KCd4SbP2 in R-3m
functional: r²SCAN + spin-orbit coupling
r2SCAN+SOC band gap: 0.00 eV